Computed values

formula, system, functional, excess of spin-up over spin-down electrons on the first reactant's atoms
the product complex of the gas-phase oxygen transfer IrCp + N2O → IrOCp + N2, triplet, ωB97X-D3(BJ), 1.00
reactant adduct in the vapor-phase ligand-exchange step NiHCl + SiH4 → NiH2 + SiH3Cl, spin triplet, ωB97X-D3(BJ), 1.86
transition state for the gas-phase abstraction reaction Al(CH3)3 + O → Al(CH2)(CH3)2 + OH, on the triplet potential energy surface, ωB97X-D3(BJ), 1.40
transition state for formation of Mo(SiCl3)Br3 and SiBrCl3 from MoBr4 and Si2Cl6 by homogeneous vapor-phase silylation, on the triplet potential energy surface, ωB97X-D3(BJ), 1.82